Computed values

bare Co(0001), surface Co atom (bonded to 9 Co, and to N of the adsorbate; 0.2 Å above the adsorbate-free surface's top heavy atom; one of 3 alike) beside adsorbed atomic N, coverage 1.19 per nm² by r²SCAN ΔSCF on r²SCAN+rVV10 geometries (remark: its calibration, in a metal, may not carry over; about the mean of a spin-split line) → core-level Co 2p3/2 binding energy (from the Fermi level, calibrated to one measured line) 778.52 eV